Computed values

When LuCo(CO3)2 (R-3) is calculated with r²SCAN+U, the electron mass (in the ab plane) is 0.94 m_e and the electron mass (along c) is 1.2 m_e. We ran r²SCAN+rVV10 shifted to the HSE06 gap on hexagonal Ca3BiN (P63/mmc, no. 194) and found that its calculated onset above band gap is 0.14 eV, its onset of direct absorption at 10 per μm is 2.13 eV, its direct absorption at 589 nm is 9.8 per μm and its efficiency of an ideal solar cell 0.5 μm thick by direct absorption is 26.9 %. We ran DFT (r2SCAN) on rhombohedral Y2Zn12Ga5 (R-3m, no. 166) and found that its mean Bader basin volume (Y) is 16.5 Å³, its mean Bader basin volume (Zn) is 15.8 Å³ and its mean Bader basin volume (Ga) is 17.4 Å³. We ran DFT (r2SCAN) on orthorhombic Ta3Nb2Al (Cmmm, no. 65) and found that its elastic constant (C44) is 80.4 GPa, its elastic constant (C55) is 93.7 GPa and its elastic constant (C66) is 53.9 GPa. We ran DFT (r2SCAN) on trigonal SrSnWO6 (P-31c, no. 163) and found that its electrons per atom (filled shells, O 2p) is 5.0 and its band centre from the valence band top (filled shells, O 2p) is -1.84 eV. We ran DFT (r2SCAN) on Sr2ZnSnS5 (Cmc21) and found that its bulk modulus is 47 GPa. When the 193Ir Mössbauer spectrum of orthorhombic Ba2MgIr2Ga (Ibam, no. 72) is calculated with DFT (r2SCAN), the isomer shift against Ir metal (Ir) is 1.52 mm/s. When monoclinic Na2Ag2ThS4 (C2/m, no. 12) is calculated with DFT (r2SCAN), the mean Bader charge (Na) is 0.87 e, the mean Bader charge (Ag) is 0.29 e, the mean Bader charge (Th) is 2.32 e and the mean Bader charge (S) is -1.16 e. When Pt2AgZn2 (P4/mbm) is calculated with DFT (r2SCAN), the reflectance (450 nm) is 55 %, the reflectance (550 nm) is 57 %, the reflectance (633 nm) is 64 % and the reflectance (650 nm) is 65 %. When monoclinic AgCu(SO4)2 (C2/m, no. 12) is calculated with DFT (r2SCAN), the density is 4.18 g/cm³. When monoclinic Na2MgThTe4 (P2/m, no. 10) is calculated with r²SCAN+rVV10, the volume is 31.2 Å³/atom. We ran r²SCAN+rVV10 on tetragonal Rb2Eu2SbAs (P4mm, no. 99) and found that its volume is 39.8 Å³/atom. When rhombohedral Ca2Ni6GeC (R-3m, no. 166) is calculated with DFT (r2SCAN), the reflectance (450 nm) is 43 %, the reflectance (550 nm) is 49 %, the reflectance (633 nm) is 56 % and the reflectance (650 nm) is 57 %. When orthorhombic ZrTaAl2 (Pnma, no. 62) is calculated with DFT (r2SCAN), the field gradient Vzz (Zr) is 7.56 ×10²¹ V/m², the field gradient's asymmetry (Zr) is 0.32, the quadrupole coupling size (Zr) is 32.2 MHz, the highest NQR line (Zr) is 9.47 MHz, the field gradient Vzz (Ta) is -10.4 ×10²¹ V/m² and the field gradient's asymmetry (Ta) is 0.01. We ran r²SCAN+U on tetragonal CaSmCuO3Cl (P4/nmm, no. 129) and found that its field gradient Vzz (Ca) is 0.37 ×10²¹ V/m², its field gradient's asymmetry (Ca) is 0.00, its quadrupole coupling size (Ca) is 0.368 MHz, its highest NQR line (Ca) is 0.079 MHz, its field gradient Vzz (Cu) is -7.68 ×10²¹ V/m² and its field gradient's asymmetry (Cu) is 0.00. We ran r²SCAN+rVV10 on orthorhombic CsSrAs (Pnma, no. 62) and found that its nearest neighbours (Sr–As) is 3.14 Å and its nearest neighbours (Cs–As) is 3.69 Å. We ran DFT (r2SCAN) on tetragonal Ni2PtZn (I4/mmm, no. 139) and found that its mean Bader charge (Ni) is 0.14 e, its mean Bader charge (Pt) is -0.77 e and its mean Bader charge (Zn) is 0.50 e. We ran r²SCAN+rVV10 on monoclinic BiSb (P2/m, no. 10) and found that its mean Bader basin volume (Bi) is 33.1 Å³ and its mean Bader basin volume (Sb) is 33.8 Å³. We ran DFT (r2SCAN) on monoclinic BaCuZn (C2/m, no. 12) and found that its mean Bader basin volume (Ba) is 29.6 Å³, its mean Bader basin volume (Cu) is 21.7 Å³ and its mean Bader basin volume (Zn) is 24.0 Å³. When cubic Yb4Ru7Sb6 (Im-3m, no. 229) is calculated with DFT (r2SCAN), the field gradient Vzz (Sb) is 1.26 ×10²¹ V/m², the field gradient's asymmetry (Sb) is 0.00, the quadrupole coupling size (Sb) is 16.5 MHz and the highest NQR line (Sb) is 4.96 MHz. We ran DFT (r2SCAN) on monoclinic NpPuO6Br2 (C2/m, no. 12) and found that its site moments (Np) is 0.18 μB and its site moments (Pu) is 1.59 μB. When orthorhombic KPrF4 (Pnma, no. 62) is calculated with DFT (r2SCAN), the shear modulus is 30.0 GPa, the Young's modulus is 77.9 GPa, the Poisson ratio is 0.30, the density is 4.61 g/cm³, the hydrostatic bulk modulus is 61.7 GPa and the universal anisotropy index is 0.36. We ran DFT (r2SCAN) on RbCrVS3 (P21/m) and found that its quadrupole coupling size (Cr) is 8.05 MHz, its highest NQR line (Cr) is 4.35 MHz, its field gradient Vzz (V) is 3.04 ×10²¹ V/m², its field gradient's asymmetry (V) is 0.30, its quadrupole coupling size (V) is 3.82 MHz and its highest NQR line (V) is 0.812 MHz. We ran DFT (r2SCAN) on cubic UCu4Ag (F-43m, no. 216) and found that its largest spin moment within a sphere is 2.30 μB.